Calculated properties

acid dissociation [MoO(O$_{2}$)$_{2}$(OH)]⁻ ⇌ [MoO$_{2}$(O$_{2}$)$_{2}$]²⁻ + H⁺ in aqueous solution, ligand, in any protonation state: peroxide by r2SCAN-D4/SMD//B3LYP-D4 with no outer waters and a literature proton hydration energy (remark: the same calculation in ωB97M-V/SMD missed its lab check; the method's mean absolute error on like measurements is 4.0 log units) → pKa at 25 °C 12.4
gas-phase oxygen transfer Ir(acac)(CO)2 + N2O → IrO(acac)(CO)2 + N2, acac: acetylacetonate by transition-state theory with Eckart tunneling on r2SCAN-D4//ωB97X-D3(BJ) (remark: the same calculation in ωB97M-V missed its lab check on rates) → log10 of the rate constant in cm³ molecule⁻¹ s⁻¹ (100 °C, high-pressure limit) -35.0, log10 of the rate constant in cm³ molecule⁻¹ s⁻¹ (200 °C, high-pressure limit) -30.3, log10 of the rate constant in cm³ molecule⁻¹ s⁻¹ (300 °C, high-pressure limit) -27.2, log10 of the rate constant in cm³ molecule⁻¹ s⁻¹ (400 °C, high-pressure limit) -25.0
gas-phase dissociative electron attachment e⁻ + TiPhCl3 → TiPhCl2 + Cl⁻ by B2GP-PLYP-D3(BJ)//ωB97X-D3(BJ) (remark: not checked against measurements) → thermochemical threshold energy at 0 K 0.82 eV
amorphous MoO3 with 4.1 OH per nm² (a model of molybdenum's native oxide), tricarbonyl(trimethylenemethane)ruthenium adsorbed on a full inhibitor layer of (dimethylamino)trimethylsilane (bound by SiMe3(NMe2) + H* → SiC3H9* + C2H7N; 2.7 per nm²), less one molecule per cell,, 1.46 nm² cell by r2SCAN+rVV10 (remark: a structure isn't fully relaxed; one patch of a glass that a learned potential made) → shortest distance from the molecule's O to the surface's Mo 3.18 Å, height of the precursor's Ru above the undisturbed layer's top heavy atom -1.4 Å, net Bader charge of the adsorbed molecule 0.01 e
clean Si(111)-2×2 with adatoms, reaction SiH3Cl(g) → SiH2Cl* + H* (dissociative adsorption; SiH2Cl goes to the Si rest atom and H to the Si adatom) at an adatom and the nearest rest atom (bare Si and bare Si), slab area 1.54 nm² per cell by transition-state theory on RPBE//r2SCAN+rVV10 (remark: r2SCAN+rVV10 missed its lab check on barriers) → log10 of the rate of crossing the barrier in s⁻¹ (from the gas at 1 Torr, per free site, 400 °C) -4.6, log10 of the rate of crossing the barrier in s⁻¹ (from the gas at 1 Torr, per free site, 600 °C) -3.0, log10 of the rate of crossing the barrier in s⁻¹ (from the gas at 1 Torr, per free site, 800 °C) -2.0, log10 of the rate of crossing the barrier in s⁻¹ (from the gas at 1 Torr, per free site, 1000 °C) -1.3
monoclinic HfO$_{2}$(-111) hydroxylated with 2.3 terminal OH, 2.3 bridging OH and 2.3 H$_{2}$O per nm², etch step *Hf + *OH + HF(g) → *Hf-F + H2O(g) (HF turning OH into H2O), 1.31 nm^2 surface supercell by r2SCAN+rVV10 → Bader charge of the reacting O atom at the transition state -1.28 e, Bader charge of the reacting F atom at the transition state -0.79 e, Bader charge of the reacting H atom at the transition state 0.71 e
indium(III) phosphide (InP), F at an interstitial site, defect charge of -1 by HSE06 → on-site force constant of F (in any direction) 4.0 eV/Å²
gaseous ScI⁺, doublet, cation of: scandium monoiodide by ωB97X-D3(BJ) → Sc-I distance 2.556 Å
clean Mo(110) surface, surface Mo atom (bonded to 10 Mo, and to O and Cl of the adsorbate; 0.2 Å above the adsorbate-free surface's top heavy atom) beside intact adsorbed MoO2Cl2, θ = 0.89 nm⁻² by r2SCAN on r2SCAN+rVV10 geometries (remark: partly dissociated, with a bond stretched by over 18%; at best metastable, as a reacted form is lower) → Bader charge of Mo (ground state) 0.42 e, Bader charge of Mo (with the core hole, counting its charge) -0.01 e
Y,Nb-codoped polar orthorhombic ZrO$_{2}$ (Pca2₁) with 12.5% Y and 12.5% Nb on the cation sites, stress-free, single Zr$_{24}$Y$_{4}$Nb$_{4}$O$_{64}$ special quasirandom structure, collective polarization reversal through the Pbcm intermediate with oxygen crossing the cation planes by PBEsol (remark: the same calculation in r2SCAN+rVV10 missed its lab check; real films switch at far lower fields) → intrinsic coercive field from the path's steepest slope (forward) 13.9 MV/cm, intrinsic coercive field from the path's steepest slope (backward) 14.5 MV/cm
non-crystalline In–Ga–Zn oxide with [In]:[Ga]:[Zn] = 1:3:2, Ga atom (with a share of the trapped electrons; neighbours O at 1.85, 1.89 and 1.99 Å; nearest metal Ga at 2.53 Å; 1.61 Å from the defect) at an O vacancy (charge 0; the missing O was bonded to 3 Ga; nearest metals Ga at 1.4 Å, Ga at 1.6 Å, Ga at 3.3 Å, Zn at 3.3 Å and Zn at 3.3 Å) by HSE06 on r2SCAN geometries (remark: such values missed their lab check; a learned potential made the glass) → quadrupole coupling C_Q of ⁷¹Ga 29.9 MHz, field-gradient asymmetry η 0.12
gas-phase reaction Si(iBu)4 → SiH(iBu)3 + Me2C=CH2 by ωB97M-V//PBE0-D3(BJ) (remark: not checked against measurements) → reaction enthalpy at 298 K 111.1 kJ/mol, Gibbs energy of reaction at 298 K and 1 bar 51 kJ/mol, Gibbs energy of reaction at 500 K and 1 bar 9 kJ/mol, Gibbs energy of reaction at 700 K and 1 bar -32 kJ/mol
cubic scandium trialuminide (Al$_{3}$Sc) [Pm-3m], vacancy-mediated Sc self-diffusion jump, jump distance 4.09 Å, fractional displacement (1, 0, 0) by LAK + a wind-force scattering model (remark: the same calculation in r2SCAN missed its lab check; may depend on the cell's size; another atom leaves its site on the way; its sign is often wrong in transition metals) → electron-wind coefficient K, the wind's effective charge times the resistivity (negative if pushed along the electron flow) (current along the jump) -272 μΩ cm
La-for-Zr substitution at the (100)-plane 180° ferroelectric domain wall in o-phase (Pca2_1) ZrO$_{2}$, defect of charge -1 at (0, 0, 0) in paraelectric parent coordinates, one per 51 Å² of wall, tetragonal pattern unreversed, polar layers unshifted by PBEsol on r2SCAN+rVV10 geometries (remark: not checked against measurements; uncorrected for its images' field, which can attract the wall) → size of its energy difference between the two domains 0.007 eV
orthorhombic La$_{3}$Sn$_{7}$ [Cmmm], structure optimized with r2SCAN, axes chosen so that b > c > a by r2SCAN + Boltzmann transport with a constant relaxation time (remark: this method missed its lab check on Hall coefficients for a constant mean free path) → ordinary weak-field Hall coefficient at 295 K (negative if electron-like) (field along a) 1.81 ×10⁻¹⁰ m³/C, ordinary weak-field Hall coefficient at 295 K (negative if electron-like) (field along b) -5.03 ×10⁻¹⁰ m³/C, ordinary weak-field Hall coefficient at 295 K (negative if electron-like) (field along c) 11.2 ×10⁻¹⁰ m³/C, ordinary weak-field Hall coefficient at 295 K (negative if electron-like) (averaged over directions) 2.66 ×10⁻¹⁰ m³/C
amorphous In-Ga-Zn oxide (In:Ga:Zn = 2:1:1), O atom (neighbours In at 2.15 Å (which has 5 O), In at 2.17 Å (6 O), In at 2.18 Å (6 O), In at 2.45 Å (6 O)), defect-free, quenched sample 4, 1 eV broadening, energy scale calibrated to ZnO's measured peak by r2SCAN with half a core hole (remark: such values missed their lab check; a learned potential made the glass) → onset of the O K-edge absorption (where the cross-section reaches 0.25 Mb) 531.36 eV, centroid of the O K-edge absorption (over 528 to 548 eV) 538.51 eV, peak energy of the O K-edge absorption (1st of 3 peaks) 533.0 eV, peak energy of the O K-edge absorption (2nd of 3 peaks) 538.4 eV, peak energy of the O K-edge absorption (3rd of 3 peaks) 542.7 eV